DFT results

DFT-HSE06 run on silicon, C on a lattice site adjacent to a C interstitial defect, charge -1, spin 1/2, about C2v symmetry, nucleus: Si with 4 Si at 2.34 to 2.36 Å, 3.43 Å from the atom with the most spin, mean of 4 alike (remark: the isotropic part lacks core polarization) finished: ²⁹Si HFC A_xx (principal value of smallest magnitude) = -29.1 MHz, ²⁹Si principal hyperfine coupling constant (intermediate in magnitude) = -29.8 MHz, silicon-29 hyperfine interaction along the principal axis of strongest coupling = -38.9 MHz